crystal & system & functional & remark & result \\
\hline
a-InGaO (In:Ga = 3:1) & Ga atom (neighbours O at 1.82, 1.83 and 1.83 Å; H at 1.54 Å; nearest metal Ga at 2.87 Å; 1.54 Å from the defect) at an O vacancy holding two H (charge 0; as two H on metals; the missing O was bonded to 1 In and 2 Ga; nearest metals Ga at 1.9 Å, Ga at 2.0 Å, In at 2.3 Å, In at 3.2 Å and Ga at 3.2 Å) & LAK on r²SCAN geometries & such values missed their lab check; a learned potential made the glass & quadrupole coupling C_Q of ⁷¹Ga -12.2 MHz; field-gradient asymmetry η 0.23 \\
gas-phase oxidative addition of NH$_{3}$ to Ru(C$_{6}$H$_{6}$) to form RuH(C$_{6}$H$_{6}$)(NH$_{2}$) & - & PW6B95-D3(BJ)//ωB97X-D3(BJ) (ωB97X-V for some structures) & the same calculation in ωB97M-V missed its lab check on activation energies & activation enthalpy at 298 K (from separated reactants, singlet path) 24.7 kJ/mol \\
H interstitial in amorphous In-Ga-Zn-O (In:Ga:Zn = 3:1:1) & - & r2SCAN & a learned potential made the glass; not checked against measurements; leaves out levels buried in the valence band; some of its traps are shallow in r2SCAN, and may ionise in a larger cell & standard deviation over sites of the filled Kohn-Sham defect level (charge -1, as a hydroxyl beside two trapped electrons) 0.28 eV \\
Cu substituting for Al at the Al$_{3}$Sc(111)/Ti-terminated TiN(111) coincidence interface & area per solute 0.87 nm², supercell with 1:4 surface cells, rotation angle 0°, in-plane strains in TiN of -3.4% and -3.4% & RPBE & the same calculation in r2SCAN missed its lab check; an idealized interface, with no sites tried inside the TiN; the conductor would break within itself first & Rice-Wang change in the work of separation per solute atom (negative if embrittling) (solute on the Al3Sc fracture surface) 0.26 eV \\
bare Ir(111) & surface Ir atom (bonded to 9 Ir, and to N of the adsorbate; 0.1 Å above the adsorbate-free surface's top heavy atom) beside reacted SiMe3(NHSiMe3) (split into C4H13NSi2 (on Ir) and 2 × CH3 (on Ir)), coverage 0.98 per nm² & r²SCAN ΔSCF on r²SCAN+rVV10 geometries & its lab check passed, but had no case like this; other products may be lower & core-level Ir 4f7/2 binding energy (from the Fermi level, calibrated to one measured line) 60.78 eV; core-level Ir 4f7/2 binding-energy shift (relative to the substrate's own line) -0.03 eV; initial-state part of the Ir 4f7/2 shift (relative to the substrate's own line) -0.14 eV; final-state (screening) part of the Ir 4f7/2 shift (relative to the substrate's own line) 0.11 eV \\
CH$_{3}$ adlayer/β-Mo$_{2}$N(001) (Mo/N-terminated) & supercell area of 1.08 nm² & RPBE//rev-vdW-DF2 & not checked against measurements; the surface itself rearranges & mean adsorption energy per adsorbate (negative if bound) (13.0 per nm²) -0.51 eV \\
the gas-phase ligand exchange NbBr5 + Al(C2H5)3 → Nb(C2H5)Br4 + Al(C2H5)2Br & - & CCSD(T)//ωB97X-D3(BJ) & not checked against measurements & reaction enthalpy at 298 K -72.1 kJ/mol \\
polar orthorhombic (Pca21) Hf0.5Zr0.5O2 with Y on 6.25% of the cation sites and compensating vacancies on 1.56% of the O sites & clamped to the polar phase's (001) plane at +3% biaxial strain, in its own lowest orientation, one quasi-random Hf15Zr15Y2O63 cell & LDA & not checked against measurements & energy relative to the polar Pca21 film -23.3 meV per formula unit \\
gaseous Hf(OSiH3)Cl3 & - & ωB97X-D3(BJ) & - & dipole moment 2.04 D \\
isolated neutral Pd–Os atom pair & lowest-energy state found, zero impact parameter, as a function of c.m. collision energy & scalar-relativistic CCSD(T) & not checked against measurements; lacks spin-orbit coupling, which matters here; less sure, as one determinant describes the pair poorly & distance of closest approach (at 1 eV) 1.910 Å; distance of closest approach (at 3 eV) 1.824 Å; distance of closest approach (at 10 eV) 1.648 Å \\
isolated neutral Ni–Au atom pair & lowest-lying electronic state obtained & scalar-relativistic r²SCAN & - & energy of the next electron configuration found above the lowest (0.35 Å apart) 0.16 eV; energy of the next electron configuration found above the lowest (0.4 Å apart) 0.08 eV; energy of the next electron configuration found above the lowest (0.45 Å apart) 0.75 eV; energy of the next electron configuration found above the lowest (1.1 Å apart) 0.89 eV; energy of the next electron configuration found above the lowest (1.2 Å apart) 0.92 eV; energy of the next electron configuration found above the lowest (1.3 Å apart) 0.48 eV \\
(0001)-oriented wurtzite-type Ga$_{0.67}$Sc$_{0.33}$N between N-terminated WN(0001) electrodes at zero bias & 8 cation layers, cation-ordered alloy with the minority species in zigzag chains, NiAs-structured WN strained into lattice match with the film, sharp-interface monodomain model & HSE06 band edges on the r²SCAN+rVV10 line-up & this method missed its lab check; an electrode reconstructed & electron barrier (interface that the polarization points away from) 3.30 eV; electron barrier (interface that the polarization points toward) 2.83 eV; hole barrier (interface that the polarization points away from) 0.98 eV; hole barrier (interface that the polarization points toward) 1.45 eV \\
amorphous SiO2 with 4.1 OH per nm² & reaction Ru(chd)(CO)3 → Ru(chd)(CO)2* + CO (Ru(chd)(CO)3 = tricarbonyl(1,3-cyclohexadiene)ruthenium) at a full inhibitor layer of (dimethylamino)trimethylsilane (bound by SiMe3(NMe2) + H* → SiC3H9* + C2H7N; 2.8 per nm²), less one molecule per cell,, 1.45 nm² cell, gas at 10 Pa & transition-state theory on HSE06-D3(BJ)//r²SCAN+rVV10 & not checked against measurements; a product has no bond to the surface, and might desorb; one patch of a glass that a learned potential made; the slab has a lower form; with estimated vibrations & log10 of the net rate per site in s⁻¹, ignoring competing reactions (150 °C) -12.7; log10 of the net rate per site in s⁻¹, ignoring competing reactions (250 °C) -10.4; log10 of the net rate per site in s⁻¹, ignoring competing reactions (350 °C) -8.8 \\
reaction acac* → CH3C(CH)O* + CH3CO* on Mo(110) & acac: acetylacetonate & optB88-vdW//rev-vdW-DF2 & the same calculation in rev-vdW-DF2 missed its lab check & activation barrier from the adsorbed reactant 0.49 eV \\
gaseous NbH2⁻ & quintet, anion of: niobium dihydride & r²SCAN-D4//ωB97X-D3(BJ) & the triplet is spin-contaminated, so the true gap may differ much & electronic energy of the triplet relative to the quintet 0.42 eV \\
GaMe3 adsorbed on bare monoclinic HfO2(001) & coverage 0.95 × 10¹⁴ cm⁻², molecular state & r²SCAN+rVV10 & the surface is metastable, as it has a lower form & deformation energy of the surface 0.60 eV; deformation energy of the adsorbate 0.98 eV; interaction energy of the deformed adsorbate and surface -3.25 eV; nonlocal dispersion term of the adsorption energy -0.48 eV \\
low-density amorphous InGaZnO$_{4}$ (4.75 g/cm³) & O atom (of a hydroxyl; neighbours Zn at 1.90 Å (which has 4 O), In at 2.42 Å (5 O); H at 0.965 Å; 0.97 Å from the defect) at interstitial H (charge -1; as a hydroxyl; nearest metals Zn at 2.5 Å, In at 2.9 Å, Ga at 3.3 Å, Ga at 3.4 Å and Zn at 3.6 Å) & HSE06 ΔSCF on r²SCAN geometries & a learned potential made the glass; it may ionize in a larger cell; metals trap two of the electrons, and in HSE06 such forms are almost never as stable as charge +1; without the cell's charged background, about 0.2 eV higher per unit of positive charge & core-level O 1s binding-energy shift (relative to its element's mean in the defect-free film) 0.26 eV \\
unimolecular decomposition of isolated CH3CHFCH3⁺ to H and a rearranged CH3CHFCH2⁺ ion & parent molecule: 2-fluoropropane & ωB97M-V//ωB97X-D3(BJ) & not checked against measurements & dissociation energy at 0 K 0.32 eV \\
Pd substituting for Mo in free-standing monolayer 2H-MoSe$_{2}$ & - & rev-vdW-DF2 & such values missed their lab check & transition level above valence band (+1/0) 0.17 eV; transition level below conduction band (+1/0) 1.32 eV; transition level relative to the vacuum level (+1/0) -5.36 eV; transition level above valence band (0/-1) 0.99 eV; transition level below conduction band (0/-1) 0.50 eV; transition level relative to the vacuum level (0/-1) -4.54 eV \\
Mo self-diffusion along the coincidence interface of Mo(001) with TiN(001) & 8:9 supercell match, relative rotation 45°, with the strain (-0.7% and -0.7%) applied to TiN & r2SCAN & this method missed its lab check; an idealized interface & migration barrier of the Mo vacancy (along [010]) 1.70 eV; migration barrier of the Mo vacancy (along [-100]) 1.70 eV; migration barrier of the Mo self-interstitial (along [010]) 0.71 eV; migration barrier of the Mo self-interstitial (along [-100]) 0.71 eV \\
Cl atom adsorbed on the clean Co(0001) surface & surface coverage 1.19 /nm² & vdW-DF2 & the same calculation in r2SCAN+rVV10 missed its lab check & adsorption energy (negative if bound) -3.19 eV; adsorption energy (against half a free Cl2 molecule) -2.05 eV \\
OH-terminated amorphous TiO$_{2}$ (4.1 OH nm⁻²) & reaction O-[C4H12NSi]* + Ti(NMe2)4 → O-Ti(NMe2)3* + [C4H12NSi]NMe2* (Ti(NMe2)4 = tetrakis(dimethylamido)titanium) at a full inhibitor layer of bis(dimethylamino)dimethylsilane (bound by SiMe2(NMe2)2 + H* → SiC4H12N* + C2H7N; 2.0 per nm²), less one molecule per cell,, surface cell area 1.46 nm² & rev-vdW-DF2//r²SCAN+rVV10 & not checked against measurements; one patch of a glass that a learned potential made & reaction energy (from the separated reactants to the adsorbed products) -0.84 eV \\
isolated slab with 6 metal-atom layers built from bulk ferroelectric Pca21 Hf$_{0.5}$Zr$_{0.5}$O$_{2}$ in the (001) orientation & polarization along the c axis, alternating Hf/Zr layers, OH⁻ added to the positive side and H⁺ to the negative side, 1 of each per 26 Å² surface cell & HSE06 on r²SCAN+rVV10 geometries & not checked against measurements; rough, as the bare film leaves this phase & energy change from the bare film (per pair of charges put on the faces, taking up H2O, negative if favorable) -0.677 eV \\
amorphous In-Ga oxide (In:Ga = 2:1) & O atom (bonded to 2 In and 1 Ga at 1.83 to 2.20 Å), defect-free, quenched sample 1 & r²SCAN with semicore states & such values missed their lab check; a learned potential made the glass & quadrupole coupling C_Q of ¹⁷O 5.35 MHz \\
In_Sn in free-standing monolayer 1T-SnSe$_{2}$ & - & rev-vdW-DF2 & such values missed their lab check & transition level above valence band (+1/-1) 0.25 eV; transition level below conduction band (+1/-1) 0.46 eV; transition level relative to the vacuum level (+1/-1) -5.93 eV \\
amorphous 2:1:1 indium-gallium-zinc oxide & O atom (neighbours Ga at 1.96 Å (which has 4 O), In at 2.12 Å (5 O), Zn at 2.13 Å (4 O), In at 2.16 Å (5 O)), quenched structure 2, no defects, broadening of 1 eV, energy axis shifted so the ZnO peak matches experiment & r²SCAN with half a core hole & not checked against measurements; a learned potential made the glass & peak cross-section of the O K-edge absorption (1st of 4 peaks) 0.80 Mb; peak cross-section of the O K-edge absorption (2nd of 4 peaks) 1.23 Mb; peak cross-section of the O K-edge absorption (3rd of 4 peaks) 1.13 Mb; peak cross-section of the O K-edge absorption (4th of 4 peaks) 0.50 Mb \\
a-GaZnO (Ga:Zn = 1:2) & O atom (of a hydroxyl; neighbours Ga at 1.85 Å (which has 4 O), Zn at 1.97 Å (4 O); H at 1.010 Å; 1.01 Å from the defect) at interstitial H (charge -1; as a hydroxyl; nearest metals Zn at 2.4 Å, Ga at 2.4 Å, Zn at 2.4 Å, Zn at 2.7 Å and Zn at 2.7 Å) & r2SCAN & such values missed their lab check; a learned potential made the glass; metals trap two of the electrons, and in HSE06 such forms are almost never as stable as charge +1 & quadrupole coupling C_Q of ¹⁷O 5.22 MHz; field-gradient asymmetry η 0.66 \\
OH⁻-mediated Ge–Si bond scission in the SiGe model cluster Ge(OH)$_{3}$-SiH$_{3}$ in water & plus 3 explicit H2O, etchant conc. 1 M, proceeding associatively & DLPNO-CCSD(T)/CBS//B3LYP-D4 plus ωB97M-V/SMD solvation & this method missed its lab check; the change with temperature is unreliable; ωB97M-V's barriers for Ge and SiGe are far above those from measured etch rates & log10 of the Eyring rate per bond in s⁻¹ (80 °C, 1 mol/L of etchant) -1.6 \\
amorphous 2:2:1 indium-gallium-zinc oxide & O atom (bonded to 1 In, 1 Ga and 1 Zn at 1.85 to 2.08 Å), defect-free, melt-quenched sample 4 & r2SCAN & such values missed their lab check; a learned potential made the glass & quadrupole coupling C_Q of ¹⁷O 4.94 MHz; field-gradient asymmetry η 0.44 \\
rock-salt NZr & interstitial B diffusion, path: the lowest for long-range travel & RPBE & not checked against measurements & migration barrier 2.43 eV \\
a-SiCN:H (21 at.% H, Si$_{46}$N$_{32}$C$_{26}$H$_{28}$) & reaction Si-H + NH3 → Si-NH2 + H2 of one molecule with one Si-H bond, for the bond with the lowest-lying transition state identified & r²SCAN on r²SCAN+rVV10 geometries & barely checked against measurements; the glass is a bond-switching model; this glass's gap and easiest reactions may be those of defects; probably about 0.2 eV too low, to judge by coupled cluster on molecules & activation barrier (from the molecule's lowest state beside the bond) 1.02 eV \\
single Bi atom on freestanding monolayer 1H-WSe$_{2}$ with one W and three adjacent Se atoms removed from the upper face & transition-state structure for through-plane migration across the sheet & r²SCAN+rVV10 & - & height above the sheet's mid-plane -1.19 Å; Bader charge of Bi 0.44 e; Hirshfeld moment of Bi 0.07 μB; net spin moment 1 μB; shortest Bi-W distance 2.73 Å; shortest Bi-Se distance 2.77 Å \\